{"formula": "Pm-3m LaMg(100) on P21/m HfSe3(001)", "xc": "r2SCAN+rVV10 with HSE06 band edges", "remark": "this method failed a lab check: a barrier's change between two metals on one substrate", "φBn [eV]": -0.0257, "φBp [eV]": 0.852}
{"formula": "Al/CdTe(001) stack", "expt.": "Al on CdTe: Schottky barrier for electrons 0.76 eV (300 K, n-type, highest reported value), Schottky barrier for holes 0.68 eV (interface Fermi level relative to valence-band maximum)", "xc": "r2SCAN with HSE06 band edges", "remark": "this method failed a lab check: a barrier's change between two contacts on one III–V crystal; this method failed a lab check: a barrier's change between two nitrides or other such compounds on Si or Ge", "φBn [eV]": 0.109, "φBp [eV]": 1.13}
{"formula": "Cu(001) on tetragonal zirconia-structured ZrO2(001)", "expt.": "Cu on ZrO2: Schottky barrier for electrons 3.25 eV (ALD film on (100) Si, internal photoemission)", "xc": "r2SCAN+rVV10 with HSE06 band edges", "φBn [eV]": 1.12}
{"formula": "cubic BaMoO3(110)/cubic La2O3(110) Schottky contact", "xc": "r2SCAN+rVV10 with HSE06 band edges", "remark": "this method failed a lab check: a barrier's change between two metals on one substrate", "φBn [eV]": 1.77, "φBp [eV]": 3.14}
{"formula": "Im-3m Li(110) on Fddd BaAu2P4(011)", "xc": "r2SCAN+rVV10 with HSE06 band edges", "remark": "this method failed a lab check: a barrier's change between two metals on one substrate", "φBn [eV]": 0.0279, "φBp [eV]": 0.739}
{"formula": "Fm-3m LaSe(100) on F-43m InAs(100)", "xc": "r2SCAN+rVV10 with HSE06 band edges", "remark": "this method failed a lab check: a barrier's change between two metals on one substrate", "φBn [eV]": -0.782, "φBp [eV]": 1.07}
{"formula": "monoclinic Ta2Se3(10-1)/rhombohedral NaInSe2(11-20) Schottky contact", "xc": "r2SCAN+rVV10 with HSE06 band edges", "remark": "this method failed a lab check: a barrier's change between two metals on one substrate", "φBn [eV]": 0.482, "φBp [eV]": 1.30}
{"formula": "Mo(110) on NaCl(001) (rock salt structure)", "xc": "r2SCAN+rVV10 with HSE06 band edges", "φBn [eV]": 2.24}
{"formula": "hexagonal Sc5Ge3(10-11)/orthorhombic SnS(100) Schottky contact", "xc": "r2SCAN+rVV10 with HSE06 band edges", "remark": "this method failed a lab check: a barrier's change between two metals on one substrate", "φBn [eV]": 0.0736, "φBp [eV]": 1.16}
{"formula": "Pd(111) on polar orthorhombic hafnia-structured ZrO2(210)", "xc": "r2SCAN+rVV10 with HSE06 band edges", "φBn [eV]": 2.77}
{"formula": "P63/mcm Zr5Ge3(0001) on R-3m La2GeI2(0001)", "xc": "r2SCAN+rVV10 with HSE06 band edges", "remark": "this method failed a lab check: a barrier's change between two metals on one substrate", "φBn [eV]": -0.0810, "φBp [eV]": 0.717}
{"formula": "rutile IrO2(101)/monoclinic ZrO2(110) Schottky contact", "xc": "r2SCAN+rVV10 with HSE06 band edges", "remark": "this method failed a lab check: a barrier's change between two metals on one substrate", "φBn [eV]": 2.56, "φBp [eV]": 2.64}
{"formula": "bcc Na(111)/tetragonal BaCu2O2(100) Schottky contact", "xc": "r2SCAN+rVV10 with HSE06 band edges", "remark": "this method failed a lab check: a barrier's change between two metals on one substrate", "φBn [eV]": 0.431, "φBp [eV]": 2.15}
{"formula": "Fm-3m Au(111) on P31c Si3N4(10-10)", "expt.": "Au on Si3N4 (amorphous): Schottky barrier for holes 1.9 eV (film)", "xc": "r2SCAN+rVV10 with HSE06 band edges", "remark": "this method failed a lab check: a barrier's change between two metals on one substrate", "φBn [eV]": 4.81, "φBp [eV]": 1.33}
{"formula": "fcc Pt(111)/orthorhombic Ag3AsS4(010) Schottky contact", "xc": "r2SCAN+rVV10 with HSE06 band edges", "remark": "this method failed a lab check: a barrier's change between two metals on one substrate", "φBn [eV]": 0.512, "φBp [eV]": 1.08}
{"formula": "rutile IrO2(100)/perovskite YCrO3(100) Schottky contact, fit 2", "xc": "r2SCAN+rVV10 with HSE06 band edges", "remark": "this method failed a lab check: a barrier's change between two metals on one substrate", "φBn [eV]": 2.39, "φBp [eV]": 2.04}
{"formula": "Pnnm CuSe2(001) on Pn-3m Cu2O(111), fit 2", "xc": "r2SCAN+rVV10 with HSE06 band edges", "remark": "this method failed a lab check: a barrier's change between two metals on one substrate", "φBn [eV]": 1.02, "φBp [eV]": 0.928}
{"formula": "4H-SiC covered by La0.5Sr0.5O0.76N0.33", "xc": "r2SCAN with hybrid band edges", "remark": "a learned potential made the glass; this method failed a lab check: barrier for electrons", "conduction band discontinuity (La0.5Sr0.5O0.76N0.33 relative to 4H-SiC) [eV]": -0.683}
{"formula": "Fm-3m Ag(111) on P63/m Si3N4(10-10), fit 3", "xc": "r2SCAN+rVV10 with HSE06 band edges", "remark": "this method failed a lab check: a barrier's change between two metals on one substrate", "φBn [eV]": 4.30, "φBp [eV]": 1.49}
{"formula": "orthorhombic AuSn4(110)/chalcopyrite AgInTe2(001) Schottky contact, fit 2", "xc": "r2SCAN+rVV10 with HSE06 band edges", "remark": "this method failed a lab check: a barrier's change between two metals on one substrate", "φBn [eV]": 0.423, "φBp [eV]": 0.374}
{"formula": "fcc Au(110)/orthorhombic V2MoO8(010) Schottky contact", "xc": "r2SCAN+rVV10 with HSE06 band edges", "remark": "this method failed a lab check: a barrier's change between two metals on one substrate", "φBn [eV]": -0.0136, "φBp [eV]": 1.96}
{"formula": "In/GaSb(110) stack", "expt.": "In on GaSb: Schottky barrier for electrons 0.6 eV (300 K, n-type, highest reported value)", "xc": "r2SCAN with HSE06 band edges", "remark": "this method failed a lab check: a barrier's change between two contacts on one III–V crystal; this method failed a lab check: a barrier's change between two nitrides or other such compounds on Si or Ge", "φBn [eV]": 0.513, "φBp [eV]": 0.0246}
{"formula": "I4/mmm In(110) on Fm-3m LaP(100)", "xc": "r2SCAN+rVV10 with HSE06 band edges", "remark": "this method failed a lab check: a barrier's change between two metals on one substrate", "φBn [eV]": -0.423, "φBp [eV]": 0.497}
{"formula": "orthorhombic IrSi(010)/hexagonal Ba4Ta2O9(0001) Schottky contact", "xc": "r2SCAN+rVV10 with HSE06 band edges", "remark": "this method failed a lab check: a barrier's change between two metals on one substrate", "φBn [eV]": 4.76, "φBp [eV]": 0.838}